Calculated properties

Crystal & Symmetry & Case & Method & Remark & Substitution energy E_sub [eV] \\
\hline
cubic TiSrO3 & - & La(Sr) center, 1 in 8 & BLYP & doubtful: it includes the strain energy of another functional's geometry & -1.03 \\
GeSi3 & P3m1 & As(Ge) center (next to 1 Ge and 3 Si), 1 in 9 & SevenNet-l3i5 (machine-learned potential) & - & 0.21 \\
GaAlIn4P4As2 & P2 & S(As) center, 1 in 4 & DFT (PBEsol) & - & -0.09 \\
CaS & R-3m & P(S) center, under +1.2% of biaxial strain in the (111) plane, 1 in 16 & DFT (PBE) & - & 3.35 \\
SnSiO4 & Cmmm & Sb(Sn) center, 1 in 4 & AM05 & doubtful: it includes the strain energy of another functional's geometry & 2.22 \\
VZrHfN3 & P3m1 & W(Zr) center, 1 in 4 & vdW-DF-cx & doubtful: it includes the strain energy of another functional's geometry & 3.35 \\
La2Si3O9 & P6_3/m & Al(Si) center, 1 in 6 & PBE+D3 & doubtful: it includes the strain energy of another functional's geometry & 2.11 \\
hexagonal Ta5Si3 & P6_3/mcm & Sc(Ta) center (8-fold site), 1 in 20 & DFT (PBE) & doubtful: it includes the strain energy of another functional's geometry & 0.24 \\
Se & Pm-3m & S(Se) center, 1 in 64 & RPBE & doubtful: it includes the strain energy of another functional's geometry & 0.87 \\
TaNbO5 & Pm & W substituting for Nb, 1 in 4 & DFT (PBE) & doubtful & 2.35 \\
Al9Nb3Ti4 & P4/mmm & Hf(Ti) center (site 2 of 3), 1 in 8 & DFT (PBEsol) & - & 0.28 \\
L12 Cu3Al & - & Sn(Cu) center, 1 in 24 & DFT (PBEsol) & doubtful: it includes the strain energy of another functional's geometry & 1.14 \\
AlBAs2 & R3m & Si(As) center (next to 1 B), 1 in 14 & SCAN & doubtful: it includes the strain energy of another functional's geometry & 1.62 \\
SiGe & P3m1 & Sb(Si) center (site 3 of 6), 1 in 18 & PET-OMat-S (machine-learned potential) & - & 0.79 \\
TiCoSi & P31m & Bi substituting for Si (next to 3 Co and 6 Ti), 1 in 9 & DFT (PBE) & - & 3.02 \\
Ni3TiAs4 & P-3m1 & Ta(Ti) center, 1 in 4 & PET-OMat-S (machine-learned potential) & - & 1.04 \\
MoC & P63/mmc & Sn substituting for Mo, 1 in 18 & DFT (PBEsol) & - & 4.35 \\
γ-Zn8Ag5 & - & Cd(Zn) center (12-fold site), 1 in 16 & DFT (PBEsol) & - & 0.13 \\
VWS3Se & P3m1 & Bi(V) center, 1 in 4 & PBE+D3(BJ) & - & 4.84 \\
FeCo & R-3m & Zn(Fe) center, 1 in 16 & PET-OMat-S (machine-learned potential) & - & -0.18 \\
Co3IrSi4 & R3 & Fe(Ir) center, 1 in 4 & DFT (PBEsol) & - & -0.05 \\
Ge5Si3 & P3m1 & B(Si) center (site 3 of 3), 1 in 12 & DFT (PBEsol) & doubtful: it includes the strain energy of another functional's geometry & 0.91 \\
sinoite (Si2N2O) & - & Bi(Si) center, 1 in 12 & SevenNet-0 (machine-learned potential) & - & 6.41 \\
TaHfB2 & P4/mmm & Si(B) center (next to 4 Hf and 2 Ta), 1 in 16 & DFT (PBEsol) & doubtful & 1.12 \\